4H-SiC (space group P63mc), vacancy of Si next to interstitial H, 4H polytype, charge 0, spin 3/2, on the hexagonal site of Si, about C3v symmetry, nucleus: H with 1 C at 1.11 Å, part of the defect, 2.54 Å from the atom with the most spin / r2SCAN on HSE06 geometries (remark: a state with opposed spins is lower; not HSE06's ground state) / isotropic ¹H hyperfine coupling a 4.62 MHz / axial ¹H hyperfine coupling b (A∥ = a + 2b) 2.85 MHz / net spin on the atom (in its Voronoi cell) 0.089 electrons
gaseous BH3(CO)⁻, doublet, anion of: carbonyltrihydridoboron / ωB97X-D3(BJ) / highest Hirshfeld spin population on one H atom 0.03 / Hirshfeld spin population on the carbonyl ligand 0.82
trigonally bonded (sp²) a-BN, reaction B-N + NH3 → B-NH2 + H-N of one molecule with one B-N bond, one bond chosen as representative, 1.47 Å long, coordination 3 N at the attacked B and 3 B at the leaving N, angles to the bond at that N 110° and 122° / r2SCAN+rVV10 (remark: this method missed its lab check on reaction energies; the glass is a bond-switching model; other bonds change too; the attacked bond doesn't fully break) / reaction energy (from the free gas and the empty glass, negative if favourable) 0.50 eV
[12̄10] symmetric tilt grain boundary with (202̄5) boundary plane in hcp Re / RPBE (remark: the same calculation in r2SCAN missed its lab check; a lower structure may exist) / grain boundary energy 1.198 J/m²